First-principles data

HSE06+D3 gives Se$_{10}$Sn$_{2}$TiZr$_{2}$ in C2/m a mean interlayer distance of 6.317 Å. r2SCAN meta-GGA gives Ge$_\text{P}$ in Al$_{5}$As$_{5}$GaP in Pmm2 (1 in every 4 substituted) a substitutional energy of 2.1 eV. r2SCAN meta-GGA gives CoIr$_{2}$RhY$_{2}$ in C2/m an electronic DOS in a window of about ±0.4 eV centered on the Fermi energy of 0.894 states/eV per atom, a polycrystalline shear modulus in the Voigt-Reuss-Hill approximation of 72.48 GPa, a modulus of elasticity (Hill average) of 192.2 GPa, an ω$_{max}$(Γ) of the simulation cell of 242.4 cm^-1, an enthalpy of mixing ΔH$_{mix}$ from the R$\bar{3}$m end members Y$_{2}$Ir$_{3}$Rh and Y$_{2}$Co$_{3}$Rh of 15.05 meV atom⁻¹ and a ν$_{VRH}$ of 0.326. r2SCAN meta-GGA gives Fe4Co3 in I4/mmm a heat of formation of -0.2 eV/atom. rVV10 predicts that a sheet of CdBr2 in R-3m (4 layers) has a CBM effective mass of 0.26 m₀. r2SCAN meta-GGA gives Ge$_{4}$PtSr$_{2}$Zn$_{3}$ in P$\bar{4}$m2 a lattice constant a of 4.392 Å and a length of lattice vector c of 10.41 Å. HSE06 hybrid DFT predicts that Pt$_\text{Hf}^{0}$ (site 1 of 2) in a sheet of Hf$_{3}$PtS$_{8}$ (cell size N$_{atoms}$ = 36) has a calculated max. energy gap near E$_{F}$ of 2.134 eV and a calculated highest occupied to lowest unoccupied eigenvalue gap of 2.134 eV. GGA-PBEsol predicts that CoFe$_{2}$Pt(1 0 0) surface in I$\bar{4}$m2 (film 5.4 angstroms in thickness) has a magnetization M of 2.0 μB/atom. r2SCAN meta-GGA predicts that FeSi$_{2}$Zr$_{2}$(0 1 0) surface in C2/m (film 5.8 angstroms in thickness) has a calculated E$_{g}$ of 0.0 eV. HSE06 hybrid DFT predicts that CuAg3Si2S2Se4 in P1 has a mass density of 5.029 g/cm^3, a mean NN distance of 2.322 Å, a lattice constant a of 6.362 Å, a lattice constant b of 7.007 Å, a length of lattice vector c of 7.009 Å and a mean bond length at the Cu site for 4-fold coordination of 2.450 Å. HSE06 hybrid DFT predicts that Vac$_\text{B}^{0}$ in B$_{3}$Pd$_{7}$ in P6$_{3}$mc (cell size N$_{atoms}$ = 40) has an electronic DOS in a window of about ±0.4 eV centered on the Fermi energy of 0.271 states/eV per atom. GGA-PBEsol gives ordered Rb$_{0.5}$K$_{0.5}$Cl$_{2}$ in P$\bar{1}$ a mean bond length at the Rb site for 7-fold coordination of 3.257 Å. GGA-PBEsol gives Bi$_{2}$O$_{6}$U(11$\bar{2}$0) surface in P$\bar{3}$m1 (film 7.7 angstroms in thickness) a surface energy per unit area of 0.6 J m-2. r2SCAN meta-GGA predicts that IrNb$_{2}$PdSi$_{2}$(0 1 0) surface in Pmc2$_{1}$ (film 22.0 angstroms in thickness) has an electronic DOS in a window of about ±0.2 eV centered on the Fermi energy of 0.617 states/eV per atom. TM predicts that Ga$_\text{Pt}$ (next to 6 Se) in PtSeTe in C2/m (1 in every 12 substituted) (remark: doubtful: it includes the strain energy of another functional's geometry) has a substitutional energy of -0.6 eV. rVV10 gives HfLa$_{2}$O$_{5}$ in Cmcm a calculated max. energy gap near E$_{F}$ of 3.251 eV and a calculated highest occupied to lowest unoccupied eigenvalue gap of 3.251 eV.